compound & symmetry & method & result \\
\hline
Ag$_3$VSSe$_3$ & R3m, no. 160 & PET-OMat-S+D3(BJ) (machine-learned potential) & single-crystal elastic constant C44 12.09 GPa; Poisson's ratio ν$_H$ in the Hill approximation 0.354; longitudinal sound speed in the polycrystalline material 2.614 km/s; transverse sound velocity v$_t$ of the polycrystalline aggregate 1.242 km/s; Debye temperature derived from elastic moduli 138.9 K \\
CrPb$_2$ & P6$_2$22, no. 180 & HSE06 & maximum local spin moment 4.178 μB \\